First-principles data

| Crystal | Case | Functional | Remark | Result |
|---|---|---|---|---|
| initially unpassivated aluminum (111) surface with sulfur adsorbed to an areal density of 3.6 atoms/nm² | 0.83 nm² surface cell | r²SCAN+rVV10 | from a provisional projection | mean S-Al ICOHP (added S bonded to 3 Al, in an fcc hollow) -4.34 eV; mean S-Al bond order ICOBI (added S bonded to 3 Al, in an fcc hollow) 0.63 |
| initially bare RuAl(110), after adsorbing 12.0 S per nm² | 1.00 nm² cell | r²SCAN+rVV10 | a rebuilt layer, which a real surface needn't reach; from a provisional projection; r2SCAN+rVV10's magnetism here may be an artefact | mean S-Al ICOHP (added S bonded to 2 Al) -6.56 eV; mean S-Al bond order ICOBI (added S bonded to 2 Al) 0.95 |
| NiAl(110) slab, initially bare, with S surface coverage of 17.3 atoms per square nanometre | 0.92 nm² surface cell | r²SCAN+rVV10 | a rebuilt layer, which a real surface needn't reach; from a provisional projection; r2SCAN+rVV10's magnetism here may be an artefact | mean S-Al ICOHP (added S bonded to 2 Al) -6.51 eV; mean S-Al bond order ICOBI (added S bonded to 2 Al) 0.95 |